Simulation summary

At the r2SCAN meta-GGA level, a-In-W-O (In:W = 14:1) containing an H_i defect (charge +1, hydroxyl O bonded to In at 2.16, 2.26 and 2.28 Å, next O at 1.75 Å from H) (remark: a learned potential made the glass; this method's wavenumbers just missed their lab check) shows a harmonic O–H stretch wavenumber of 3242 cm-1, a length of the O–H bond of 0.988 angstrom and a Bader charge on H of 0.60 e.